Simulation summary

formula & case & method & remark & result \\
\hline
thermal ALD of TaSi2 on Si-terminated TaSi2(10-12) from Ta(N(CH3)2)5, then SiH4 & doses: 10 Pa for 2 s then 100 Pa for 10 s, with 5 s purges & a mean-field microkinetic model on RPBE//rev-vdW-DF2 (worse than guessing on published processes) & this model missed its lab check; the model has no sink for the precursor's carbon, so any that stays limits growth; saturation is unsure, as dense layers rebuild the surface; no growth of TaSi2; that may be false, as this functional puts deposition too far uphill & net GPC (Si, 100 °C) 0.00 atoms/nm²; net GPC (Ta, 100 °C) 0.00 atoms/nm²; net GPC (Si, 200 °C) 0.00 atoms/nm²; net GPC (Ta, 200 °C) 0.00 atoms/nm²; net GPC (Si, 300 °C) 0.00 atoms/nm²; net GPC (Ta, 300 °C) 0.00 atoms/nm² \\
thermal ALD of WSi2 on Si-terminated tetragonal WSi2(112) from WO2Cl2, then SiH4 & doses: 10 Pa for 2 s then 100 Pa for 10 s, with 5 s purges & a mean-field microkinetic model on r²SCAN+rVV10//rev-vdW-DF2 (worse than guessing on published processes) & this model missed its lab check; some by-products' volatility is assumed; saturation is unsure, as dense layers rebuild the surface; no growth of WSi2, with solid SiO2 favoured; that may be false, as this functional puts deposition too far uphill & net GPC (Si, 100 °C) 0.00 atoms/nm²; net GPC (W, 100 °C) 0.00 atoms/nm²; net GPC (Si, 300 °C) 0.00 atoms/nm²; net GPC (W, 300 °C) 0.00 atoms/nm²; net GPC (Si, 400 °C) 0.00 atoms/nm²; net GPC (W, 400 °C) 0.00 atoms/nm² \\
thermal ALD of TiSi2 on Si-terminated C54-TiSi2(111) from TiCpCl3, then Si2H6 & doses: 10 Pa for 2 s then 100 Pa for 10 s, with 5 s purges & a mean-field microkinetic model on r²SCAN+rVV10//rev-vdW-DF2 (worse than guessing on published processes) & this model missed its lab check; the model has no sink for the precursor's carbon, so any that stays limits growth; saturation is unsure, as dense layers rebuild the surface; no growth of TiSi2, with solid SiC favoured; that may be false, as this functional puts deposition too far uphill; not yet steady & net GPC (Si, 300 °C) 0.00 atoms/nm²; net GPC (Ti, 300 °C) 0.00 atoms/nm²; net GPC (Si, 400 °C) 0.0077 atoms/nm²; net GPC (Ti, 400 °C) 0.00 atoms/nm² \\
TiCl4/Si3H8 thermal ALD process for TiSi on Si-terminated TiSi(210) (b < c < a setting) & doses: 10 Pa for 2 s then 100 Pa for 10 s, with 5 s purges & a mean-field microkinetic model on RPBE//rev-vdW-DF2 (worse than guessing on published processes) & this model missed its lab check; some by-products' volatility is assumed; no growth of TiSi; that may be false, as this functional puts deposition too far uphill & net GPC (Si, 100 °C) 0.00 atoms/nm²; net GPC (Ti, 100 °C) 0.00 atoms/nm²; net GPC (Si, 200 °C) 0.00 atoms/nm²; net GPC (Ti, 200 °C) 0.00 atoms/nm²; net GPC (Si, 300 °C) 0.00 atoms/nm²; net GPC (Ti, 300 °C) 0.00 atoms/nm² \\